W2Mo2GeSi7 (space group P4mm), neutral W-on-Mo antisite (next to 1 Ge and 9 Si), 48-atom cell, from the pure elements
functional: SOGGA
remark: doubtful: it includes the strain energy of another functional's geometry
E_f: 0.49 eV

LiGeBiTe3 (space group P3m1), neutral Li vacancy (VLi), supercell size: 24 atoms
functional: AM05
computed max. energy gap near EF: 0.873 eV
computed HOMO-LUMO energy gap ΔEHL: 0.000 eV